Simulation summary

With r2SCAN+D3(BJ), we obtain for triclinic C10H8Br2Cl2Bi2Pt in P-1 a volumetric mass density of 4.335 g cm⁻³, an average distance from each atom to its closest neighbor of 1.410 Å, a lattice parameter a of 4.229 Å, a unit-cell parameter b of 8.921 Å, a length of lattice vector c of 10.18 Å and a mean distance between the bismuth site and the 2 closest atoms of 2.195 Å.

Calculations on cubic NbCu in Pm-3m with PET-OMat-S (machine-learned potential) yield an elastic stiffness constant C11 of 135.1 GPa, an elastic stiffness constant C12 of 171.1 GPa and an elastic stiffness constant C44 of 61.43 GPa.

Calculations on orthorhombic Al2CuNi in Imm2 (+2% biaxial strain in the (001) plane) with PET-OMat-S (machine-learned potential) yield an energy difference ΔE with respect to the unstrained lattice of 7.879 meV atom⁻¹ and an average of the two in-plane principal stresses (tension taken as positive) of 4.775 GPa.

With DD-RSH-CAM, we obtain for scheelite WSrO4 in I41/a (-3% uniaxial strain along [110]) a calculated direct band gap of 7.715 eV.